Calculated properties

Calculations on randomly distributed substitutional Os on Si sites in OsSi [Pm3̄m, cubic] (defect concentration 12% on the Si sublattice, 6.1 per 100 sites overall, FM starting configuration) with PBEsol (remark: relaxed without spin) yield an approximate percentage of the projected density of states at E_F on Si atoms of 8 % and an approximate percentage of the projected density of states at E_F on Os atoms of 92 %. Calculations on randomly distributed substitutional Hf on Si sites in NiSi [Pnma, orthorhombic] (c = 3.1/100 per lattice site, or 6% relative to Si sites only) with r2SCAN on PBEsol geometries (remark: many defects may have changed form on relaxing) yield an approximate percentage of the projected density of states at E_F on Ni atoms of 78 %, an approximate percentage of the projected density of states at E_F on Si atoms of 16 % and an approximate percentage of the projected density of states at E_F on Hf atoms of 6 %. Calculations on randomly distributed substitutional Rh on W sites in W [Im3̄m, cubic] (concentration of 12.0 per 100 host sites) with r2SCAN on PBEsol geometries yield an approximate percentage of the projected density of states at E_F on W atoms of 78 % and an approximate percentage of the projected density of states at E_F on Rh atoms of 22 %. Calculations on randomly distributed substitutional Br on Ru sites in Ru [P6₃/mmc, hexagonal] (concentration of 6.2 per 100 host sites) with r2SCAN on PBEsol geometries yield an approximate percentage of the projected density of states at E_F on Ru atoms of 98 % and an approximate percentage of the projected density of states at E_F on Br atoms of 2 %.